transition-state theory on r2SCAN+rVV10 (no better than guessing on published processes) gives the initial uptake of Mo(CO)6 with no inhibitor on bare Cu(111) versus amorphous SiO2 with 4.1 OH per nm² (precursor at 10 Pa) (remark: this method missed its lab check on sticking probabilities; first steps on ideal surfaces, not a film's selectivity; one patch of a glass that a learned potential made; the slab has a lower form; this approach missed its lab check on selectivity; uptake on Cu(111) may be too high) a log10(R_Cu(111)/R_SiO2) for uptake at 150 °C of 9.9 and a log10(R_Cu(111)/R_SiO2) for uptake at 250 °C of 8.0.